r²SCAN-D4/SMD//B3LYP-D4 predicts that the cleavage of the Si–Ge bond by aqueous HF$_2$⁻ in the SiH$_2$(OH)-GeH$_3$ cluster model of SiGe (microsolvated by 3 extra waters, 1 mol/L etchant, associative route) (remark: this method missed its lab check; the change with temperature is unreliable; ωB97M-V's barriers for Ge and SiGe are far above those from measured etch rates) has a log10 of the Eyring rate per bond in s⁻¹ (80 °C, 1 mol/L of etchant) of 4.8.
DLPNO-CCSD(T)/CBS//B3LYP-D4 plus ωB97M-V/SMD solvation gives the aqueous cleavage of the Si-N bond of SiCl(OH)2-NHSiH3 (a cluster model of nitride with leftover Cl) by F⁻ (microsolvated by 3 extra waters, 1 mol/L etchant, associative route) (remark: this method missed its lab check; the change with temperature is unreliable; a lower path may exist; ωB97M-V's Si-N barriers are far below those from measured etch rates) a log10 of the Eyring rate per bond in s⁻¹ (80 °C, 1 mol/L of etchant) of -0.2.
ωB97M-V/C-PCM//B3LYP-D4 predicts that Si-N bond scission by aqueous H$_3$PO$_4$ in Si(NH$_2$)$_2$F-NHSiH$_3$ (a model cluster for Si3N4) (microsolvated by 6 extra waters, 1 mol/L etchant, associative route) (remark: this method missed its lab check; the change with temperature is unreliable; probably overstates the barrier, as another protonated group would leave first; ωB97M-V's Si-N barriers are far below those from measured etch rates) has a log10 of the Eyring rate per bond in s⁻¹ (80 °C, 1 mol/L of etchant) of 7.2 and a log10 of the Eyring rate per bond in s⁻¹ (160 °C, 1 mol/L of etchant) of 8.3.
DLPNO-CCSD(T)/CBS//B3LYP-D4 plus ωB97M-V/SMD solvation predicts that the reaction of H$_3$O⁺(aq) with the low-k SiOCH model cluster Si(OSiH$_3$)$_2$(CH$_3$)-OSiH$_3$ that hydrolyzes the Si–O bond (microsolvated by 3 extra waters, 1 mol/L etchant, associative route) (remark: this method missed its lab check; the change with temperature is unreliable; probably too high, as the hydronium must stay beside the bond) has a log10 of the Eyring rate per bond in s⁻¹ (80 °C, 1 mol/L of etchant) of -4.3 and a log10 of the Eyring rate per bond in s⁻¹ (160 °C, 1 mol/L of etchant) of -3.0.